Calculated properties

| Compound | Symmetry | Functional | Volume [Å³/atom] |
|---|---|---|---|
| AlCrV₂O₆ | R3, No. 146 | hybrid DFT (HSE06) | 9.6 |